Pd2MgAs(001) surface [Cmcm], 14.4 Å slab by PBEsol -> work function 4.2 eV
Ti6C5(110) surface [C2/m], 4.4 Å slab by PBEsol -> work function 2.8 eV
Fe3B2(101) surface [P4/mbm], 3.8 Å slab by PBEsol -> work function 4.6 eV
Zr2PtGe [P21/m], (010) surface, 5.9 Å film by MS0 -> work function 3.6 eV